DFT results

F_i in a-Ga-Zn-O (Ga:Zn = 1:1), site occupied as fluoride at defect charge -1, F bound 1.89 Å from Ga and 2.07 Å from Zn, electron chemical potential at the CBM, ½F₂ reference state
functional: r²SCAN
remark: a learned potential made the glass; not checked against measurements; one site in one model
formation energy in charge state -1: -3.43 eV

bare TiN(100) against amorphous SiO₂ terminated by 4.1 OH per nm², initial uptake of W(CO)6 with no inhibitor, P_prec = 10 Pa
functional: transition-state theory on r²SCAN+rVV10 (no better than guessing on published processes)
remark: this method missed its lab check on sticking probabilities; first steps on ideal surfaces, not a film's selectivity; one patch of a glass that a learned potential made; the limits are for a further step that takes 1 s or no time; the slab has a lower form; this approach missed its lab check on selectivity
lower bound on log10 of the TiN(100):SiO₂ uptake-rate ratio at 250 °C: 8.7
lower bound on log10 of the TiN(100):SiO₂ uptake-rate ratio at 350 °C: 5.0
upper estimate of the log10 relative uptake rate, TiN (100) versus SiO₂, at 250 °C: 11.0
upper estimate of the log10 relative uptake rate, TiN (100) versus SiO₂, at 350 °C: 9.9

In₂O₃ (bulk) in Ia-3, etch reaction 1/2 In2O3(s) + 3 HCl(g) + THF(g) → InCl3(THF)(g) + 1.5 H2O(g)
functional: r²SCAN+rVV10
remark: the last uptake includes an O atom's return to its site
overall reaction energy per atom removed: -1.26 eV

(110) surface of niobium carrying 3.3 Cl per nm² on the terrace, etch step *NbOCl + *Cl → NbOCl2(g) (the Nb is an adatom, and takes Cl from the terrace), periodic surface cell, 1.23 nm² in area
functional: rev-vdW-DF2//r²SCAN+rVV10
remark: not checked against measurements; the open-shell product is less sure
effective activation energy E_a,eff (largest uphill climb from any state to a later one, desorption included): 5.33 eV

SiO* on Si-terminated CoSi₂(111)
functional: rev-vdW-DF2
adsorption zero-point energy difference, adsorbed minus free state: 0.05 eV
net Bader charge of the adsorbate: -0.65 e
work-function difference between the surface with and without the adsorbate, one adsorbate per 1.12 nm²: 0.11 eV
highest unscaled harmonic adsorbate frequency ω_max: 697 cm^-1

F on O's site in a stack of amorphous SiO2 between Mo(110) electrodes with 1.8 more O per nm², 9.1 Å from the electrode's outer plane at interface 1, in the amorphous SiO2, at a site bonded to 2 Si, 8.9×10¹³ per cm²
functional: r²SCAN
remark: one site in one model; another charge is nearly as low
defect charge state with E_F aligned to the electrode Fermi level: 0.00 e
defect-to-electrode electron transfer (Bader charge analysis): -0.03
Bader charge of the F atom: -0.87 e
shortest interatomic distance from the F atom to a bonded neighbor, Si: 1.57 Å

Rh-on-Rh(211) thermal ALD with bis(ethylene)(cyclopentadienyl)rhodium dosed before H₂O in each cycle, doses: 10 Pa for 2 s then 100 Pa for 10 s, with 5 s purges
functional: a mean-field microkinetic model on optB88-vdW//rev-vdW-DF2 (worse than guessing on published processes)
remark: this model missed its lab check; every site acts as a step edge in the model; the precursor already loosens a ligand as it lands; the model has no sink for the precursor's carbon, so any that stays limits growth; no growth of Rh, with solid C favoured; that may be false, as this functional puts deposition too far uphill; not yet steady
net Rh deposition per ALD cycle at 100 °C: 0.00 atoms/nm²

cubic scandium sesquioxide, B dopant on a Sc site (B_Sc), Wyckoff position 24d, coordinated by 6 O at an average distance of 2.12 Å
functional: r²SCAN with HSE06 band edges
remark: the carriers may be the host's own; a charge may not be stable; a further charge may be stable
highest stable charge state: 4 e